{"compound": "O12Pb2Y5", "space_group": "C2/m", "system": "using the Y5Ge2O12 cell parameters", "method": "GGA-PBEsol", "density of states within about 0.4 eV of the Fermi level [states/eV per atom]": 0.725}
{"compound": "Al6As4InSb3", "space_group": "C2/m", "system": "at 8 GPa", "method": "HSE06 hybrid DFT", "density of states within about 0.4 eV of the Fermi level [states/eV per atom]": 0.263}
{"compound": "HfV5C3N3", "space_group": "P3m1", "method": "r2SCAN meta-GGA", "density of states within about 0.4 eV of the Fermi level [states/eV per atom]": 0.488}
{"compound": "Co2PtTi", "space_group": "Cmmm", "method": "GGA-PBEsol", "density of states within about 0.4 eV of the Fermi level [states/eV per atom]": 1.002, "spin polarisation near the Fermi level [%]": -35.83, "largest spin moment on one atom [μB]": 0.881}